First-principles data

A substitutional chromium impurity at the hafnium site (Cr<sub>Hf</sub>) in glassy Hf<sub>16.67</sub>Si<sub>16.67</sub>O<sub>66.67</sub> (at.%) was studied in hybrid DFT (HSE06) (remark: this method failed its lab check; a learned potential made the glass), where its σ[ε(+1/0)] over sites, level referenced to the VBM equals 0.25 eV, its σ[ε(0/-1)] over sites, level referenced to the VBM equals 0.55 eV and its σ[ε(-1/-2)] over sites, level referenced to the VBM equals 0.54 eV. Within hybrid DFT (HSE06), interstitial chlorine (Cl<sub>i</sub>) in glassy La<sub>18.18</sub>Hf<sub>18.18</sub>O<sub>63.64</sub> (at.%) (remark: this method failed its lab check; a learned potential made the glass) is found to have a σ[ε(0/-1)] over sites, level referenced to the VBM of 0.31 eV. A substitutional chlorine impurity at the nitrogen site (Cl<sub>N</sub>) in glassy Al<sub>50</sub>N<sub>50</sub> (at.%) was studied in hybrid DFT (HSE06) (remark: this method failed its lab check in oxides; a learned potential made the glass; the carrier often lies away from the defect), where its σ[ε(+1/0)] over sites, level referenced to the VBM equals 0.42 eV. A niobium atom occupying a gallium site (Nb$_\text{Ga}$) in InGaZnO$_{4}$ glass was studied in hybrid DFT (HSE06) (remark: this method failed its lab check; a learned potential made the glass; only 2 of 6 sites gave a value), where its σ[ε(+2/0)] over sites, level referenced to the VBM equals 0.07 eV. Within hybrid DFT (HSE06), a substitutional osmium impurity at the silicon site (Os<sub>Si</sub>) in glassy Si<sub>42.86</sub>N<sub>57.14</sub> (at.%) (remark: this method failed its lab check in oxides; a learned potential made the glass; often metastable) is found to have a σ[ε(+2/+1)] over sites, level referenced to the VBM of 0.33 eV. Within hybrid DFT (HSE06), a substitutional zirconium impurity at the lanthanum site (Zr<sub>La</sub>) in glassy La<sub>18.18</sub>Si<sub>18.18</sub>O<sub>63.64</sub> (at.%) (remark: this method failed its lab check; a learned potential made the glass) is found to have a σ[ε(0/-1)] over sites, level referenced to the VBM of 0.70 eV. Cu on La's site in amorphous La2O3 was studied in hybrid DFT (HSE06) (remark: this method failed its lab check; a learned potential made the glass), where its σ[ε(-1/-2)] over sites, level referenced to the VBM equals 0.15 eV. Interstitial silver (Ag<sub>i</sub>) in glassy Hf<sub>33.33</sub>O<sub>66.67</sub> (at.%) was studied in hybrid DFT (HSE06) (remark: this method failed its lab check; a learned potential made the glass; the carrier often lies away from the defect), where its σ[ε(+3/+2)] over sites, level referenced to the VBM equals 0.51 eV and its σ[ε(+3/+1)] over sites, level referenced to the VBM equals 0.23 eV. A substitutional chromium impurity at the aluminum site (Cr<sub>Al</sub>) in glassy Al<sub>40</sub>O<sub>60</sub> (at.%) was studied in hybrid DFT (HSE06) (remark: this method failed its lab check; a learned potential made the glass), where its σ[ε(+2/+1)] over sites, level referenced to the VBM equals 0.18 eV, its σ[ε(+1/0)] over sites, level referenced to the VBM equals 0.44 eV and its σ[ε(0/-1)] over sites, level referenced to the VBM equals 0.59 eV. Within hybrid DFT (HSE06), a substitutional manganese impurity at the tin site (Mn<sub>Sn</sub>) in glassy Sn<sub>33.33</sub>O<sub>66.67</sub> (at.%) (remark: this method failed its lab check; a learned potential made the glass; often metastable) is found to have a σ[ε(-1/-2)] over sites, level referenced to the VBM of 0.49 eV. Interstitial carbon (C<sub>i</sub>) in glassy Ti<sub>33.33</sub>O<sub>66.67</sub> (at.%) was studied in hybrid DFT (HSE06) (remark: this method failed its lab check; a learned potential made the glass), where its σ[ε(+3/+2)] over sites, level referenced to the VBM equals 0.50 eV, its σ[ε(+4/+2)] over sites, level referenced to the VBM equals 0.20 eV and its σ[ε(+2/0)] over sites, level referenced to the VBM equals 0.09 eV. Within hybrid DFT (HSE06), a substitutional germanium impurity at the zinc site (Ge<sub>Zn</sub>) in glassy Zn<sub>20</sub>Sn<sub>20</sub>O<sub>60</sub> (at.%) (remark: this method failed its lab check; a learned potential made the glass; often metastable) is found to have a σ[ε(+2/0)] over sites, level referenced to the VBM of 0.18 eV.